Calculated properties

[transition-state theory on rev-vdW-DF2//r2SCAN+rVV10 (no better than guessing on published processes)] bare NiSi(010), in the setting Pnma, whose b is the shortest axis versus amorphous Si3N4 with 4.3 NH2 and 4.3 NH per nm², initial uptake of MoF6 with no inhibitor, precursor partial pressure 10 Pa (remark: this method missed its lab check on sticking probabilities; first steps on ideal surfaces, not a film's selectivity; one patch of a glass that a learned potential made; the slab has a lower form; this approach missed its lab check on selectivity; uptake on NiSi(010) may be too high): decimal log of the ratio of uptake rates on NiSi(010) and on Si3N4 at 250 °C = 2.2, decimal log of the ratio of uptake rates on NiSi(010) and on Si3N4 at 400 °C = 2.9